Sr2NiCuAs2 (No. 187), neutral Vac_Cu defect, 24-site supercell, all Δμ = 0 relative to the elemental phases by PET-MAD-S 1.6 (machine-learned potential) -> formation enthalpy 0.6 eV
(11-20)-oriented GaAlAs2 surface (No. 164), 7.5 Å thin film by GGA-PBEsol -> E_surf 0.4 J m-2
(0001)-oriented Ni3Cu2Al surface (No. 164), 6.2 Å thin film by GGA-PBEsol -> theoretical energy gap 0.0 eV
Li5ZnCu (No. 5) by HSE12 -> cell volume per atom 16 A^3/atom
HgZn3Te4 (No. 31), Ga_Hg defect, 1/4 substitution by r2SCAN meta-GGA (remark: doubtful: the k-mesh, or the interpolation on it, may be too coarse) -> mean dopant–neighbour distance over the 4 closest atoms 2.781 angstrom
In3Ga3AsP5 (Pm) by MACE-MPA-0 (machine-learned potential) -> highest zone-center phonon frequency of the computed cell 347.0 cm^-1, energy of mixing ΔE_mix (reference states: InGaP2 and InGaAs2, both in space group Cmmm) -4.709 meV/atom
Co3Zn (No. 187) by HSE06 hybrid DFT (remark: doubtful: the cells may be in different spin or electronic states, so their differences needn't come from the stated change) -> net magnetic moment μ 1.3 μB/atom
WMoIrAg, (001) film, thickness: approx. 10 Å, indexing: ordered cell, substitution: Ru for outermost Mo by HSE06 hybrid DFT -> theoretical energy gap 0.0 eV
(110)-oriented RaSrCdSb2 surface (No. 36), 9.4 Å thin film by SCAN+rVV10 -> VBM depth below vacuum 3.1 eV
ZrTi3Ge2 (No. 107) by BEEF-vdW (remark: doubtful: it includes the strain energy of another functional's geometry) -> ΔH_f -0.6 eV per atom
HfPtNiIn, (110) film, ≈9 Å thick, In → Ga substitution at the outermost In sites by GGA-PBEsol -> DOS within ~0.2 eV of E_F 0.686 states/eV per atom
ZrMn6AlIn4Sn (No. 187) by GGA-PBEsol -> net magnetic moment μ 1.0 μB/atom
(100)-oriented LaScPt2Zn surface (No. 119), 6.1 Å thin film by r2SCAN meta-GGA -> mean nearest-neighbour (NN) spacing 2.697 angstrom, separation of the film's two opposite outermost atomic planes 4.079 angstrom, closest atom–atom distance 2.565 angstrom
(11-20)-oriented CsClF6 surface (No. 166), 5.7 Å thin film by r2SCAN meta-GGA -> VBM depth below vacuum 8.1 eV
La2IrGe3 (No. 69), Mn_Ir defect, 1/4 substitution by HSE06 hybrid DFT (remark: doubtful) -> ΔE_sub 1.6 eV
(100)-oriented Cs2SnCl2I2 surface (No. 139), 13.8 Å thin film by HSE12s -> VBM depth below vacuum 5.1 eV
kieserite-type H2MnSeO5, Bi_Mn defect, 1/4 substitution by DFT-LDA (remark: not the ground state) -> net magnetic moment of the simulation cell (spin only) 16 μB, maximum site-projected spin moment 4.773 μB
Mg7Pd2Ag (No. 156) by r2SCAN meta-GGA -> ΔH_f -0.3 eV per atom
RuIr2Co, (100) film, film thickness ca. 8 Å, Miller indices {110} in the underlying tetragonal lattice, Ni substitution at the outermost Ru positions by HISS -> DOS within ~0.2 eV of E_F 0.507 states/eV per atom, degree of spin polarisation around E_F -4.30 %, maximum site-projected spin moment 2.494 μB
(10-10)-oriented TiTaC2 surface (No. 164), 6.3 Å thin film by HSE06 hybrid DFT (remark: doubtful: it includes the strain energy of another functional's geometry) -> E_surf 4.0 J m-2
GaAlAsSb (No. 8), Mg_Ga defect (site 1 of 3), 1/9 substitution by HSE06 hybrid DFT (remark: doubtful: the k-mesh, or the interpolation on it, may be too coarse) -> theoretical widest gap in the density of states around E_F 1.131 eV
Mg2ScTaO6 (R3), neutral Sc vacancy, 40-atom cell by r2SCAN+D3(BJ) -> net magnetic moment of the simulation cell (spin only) 3 μB, maximum site-projected spin moment 0.721 μB
(110)-oriented IrRh2Ni2Al5 surface (No. 123), 6.2 Å thin film by GGA-PBEsol -> DOS within ~0.2 eV of E_F 0.475 states/eV per atom
Sc4SiS3 (I4/mmm) by r2SCAN+SOC -> DOS within ~0.4 eV of E_F 0.364 states/eV per atom
MgIr4Zn2Ga (No. 123), neutral Ga_Zn defect (site 2 of 2), periodic cell with 32 atoms by HSE06 hybrid DFT -> DOS within ~0.4 eV of E_F 0.257 states/eV per atom
(100)-oriented HoPd2Si2 surface (No. 139), 4.1 Å thin film by GGA-PBEsol -> work function Φ 4.3 eV
KNaPH (P3m1), (11-20) surface, 9.9 Å film by r2SCAN+D3(BJ)-ATM -> VBM depth below vacuum 3.1 eV
HfTiSi (P4/nmm), (100) surface, 11.2 Å film by r2SCAN meta-GGA -> theoretical energy gap 0.0 eV
Zr4CN3 (No. 123) by GGA-PBEsol -> cell volume per atom 12 A^3/atom
(110)-oriented Mg3La4Co2 surface (No. 10), 9.9 Å thin film by GGA-PBEsol -> work function Φ 2.9 eV
KNaTiF6 (No. 149), neutral K_i defect, 27-site supercell, all Δμ = 0 relative to the elemental phases by GGA-PBEsol -> formation enthalpy -0.9 eV
(111)-oriented MnIr3 surface (No. 221), 6.5 Å thin film by GGA-PBEsol -> DOS within ~0.2 eV of E_F 1.277 states/eV per atom, degree of spin polarisation around E_F 21.40 %, maximum site-projected spin moment 3.018 μB